Simulation summary

DFT-r2SCAN predicts that the (211) surface of SmFe4Al8 in I4/mmm, no. 139 has an E$_{surf}$ of 1.9 J/m².
r2SCAN+rVV10 predicts that Y$_{3}$AuO(120) surface in Pnma, no. 62 has an E$_{surf}$ of 1.5 J/m².
DFT-r2SCAN predicts that PtZnGe(112) surface in Pnma, no. 62 has an E$_{surf}$ of 0.8 J/m².
DFT-r2SCAN predicts that Ca$_{3}$Al$_{2}$O$_{6}$(10-11) surface in R3, no. 146 has an E$_{surf}$ of 1.2 J/m².
r2SCAN+U predicts that Na$_{2}$MnGeO$_{4}$(100) surface in Pc, no. 7 has an E$_{surf}$ of 0.9 J/m².
DFT-r2SCAN predicts that ScRh$_{6}$P$_{4}$(30-31) surface in P-6, no. 174 has an E$_{surf}$ of 1.6 J/m².
DFT-r2SCAN predicts that Y$_{4}$C$_{2}$F(0001) surface in R-3m, no. 166 has an E$_{surf}$ of 0.4 J/m².
DFT-r2SCAN predicts that the (100) surface of Sr2SnO4 in P42/ncm has an E$_{surf}$ of 1.1 J/m².
DFT-r2SCAN gives MgCd$_{2}$Te$_{3}$(010) surface in Imm2, no. 44 an E$_{surf}$ of 0.3 J/m².
DFT-r2SCAN gives AgCdSeF(110) surface in Pmma, no. 51 an E$_{surf}$ of 0.1 J/m².
DFT-r2SCAN predicts that the (010) surface of Ho2HgPb3 in Cmmm has an E$_{surf}$ of 0.7 J/m².
DFT-r2SCAN predicts that the (100) surface of SrNdInO4 in I4mm (remark: perhaps lowered by a distortion) has an E$_{surf}$ of 0.9 J/m².
DFT-r2SCAN gives InAl$_{3}$As$_{4}$(110) surface in P-43m, no. 215 an E$_{surf}$ of 0.8 J/m².
DFT-r2SCAN gives the (11-1) surface of ZrNb5C4 in C2/m an E$_{surf}$ of 2.6 J/m².
DFT-r2SCAN gives ScFe$_{2}$(210) surface in Fd-3m, no. 227 an E$_{surf}$ of 2.1 J/m².
r2SCAN+rVV10 predicts that Mg$_{2}$Ge$_{2}$As$_{3}$P(101) surface in C2, no. 5 has an E$_{surf}$ of 0.8 J/m².
r2SCAN+rVV10 gives Hg$_{2}$CdSe$_{2}$S(100) surface in Cmc2$_{1}$, no. 36 an E$_{surf}$ of 0.3 J/m².
DFT-r2SCAN predicts that Cr3Si-type Ti$_{3}$Hg(321) surface has an E$_{surf}$ of 2.0 J/m².
DFT-r2SCAN predicts that Sc$_{6}$Mg$_{2}$N(311) surface in Fm-3m, no. 225 has an E$_{surf}$ of 1.5 J/m².
r2SCAN+rVV10 gives Sr$_{2}$PtCu(0001) surface in R3m, no. 160 an E$_{surf}$ of 0.3 J/m².
DFT-r2SCAN predicts that KCuThS$_{3}$(010) surface in Cmcm, no. 63 has an E$_{surf}$ of 0.3 J/m².
r2SCAN+rVV10 predicts that the (0001) surface of Bi2GeS4 in R3m has an E$_{surf}$ of 0.2 J/m².
r2SCAN+U+rVV10 predicts that the (311) surface of Ni2GeO4 in Fd-3m has an E$_{surf}$ of 2.1 J/m².
DFT-r2SCAN gives stillwellite-type BaBPO$_{5}$(10-10) surface an E$_{surf}$ of 0.5 J/m².
DFT-r2SCAN gives Ho$_{2}$Ni$_{2}$Cd$_{3}$(131) surface in Cmmm, no. 65 (treated as non-magnetic) an E$_{surf}$ of 1.0 J/m².
DFT-r2SCAN gives the (101) surface of NaHgIn in Pnma an E$_{surf}$ of 0.4 J/m².
r2SCAN+rVV10 predicts that Rb$_{2}$TiTeS$_{2}$(221) surface in Cmcm, no. 63 has an E$_{surf}$ of 0.4 J/m².
r2SCAN+rVV10 predicts that Hg$_{2}$Zn$_{2}$TeSe$_{3}$(30-1) surface in C2, no. 5 has an E$_{surf}$ of 0.4 J/m².
r2SCAN+rVV10 gives PrNi$_{2}$Bi$_{2}$(103) surface in P4/nmm, no. 129 (treated as non-magnetic) an E$_{surf}$ of 1.0 J/m².
DFT-r2SCAN predicts that Ca$_{4}$HfN$_{4}$(01-1) surface in P-1, no. 2 has an E$_{surf}$ of 1.1 J/m².
DFT-r2SCAN gives Mg$_{2}$HgTe$_{3}$(310) surface in Imm2, no. 44 an E$_{surf}$ of 0.4 J/m².
DFT-r2SCAN predicts that Hf$_{2}$ZrO(100) surface in Cmmm, no. 65 has an E$_{surf}$ of 1.9 J/m².